Computed values

DFT (r2SCAN) run on O-doped Σ3 (110) twist grain boundary of bcc Mo, interstitial, 4.75 solute atoms per nm² finished: shortest O-Mo distance = 2.06 Å, Bader charge of the O solute = -1.28 e, expansion normal to the boundary, relative to the clean one = 0.25 Å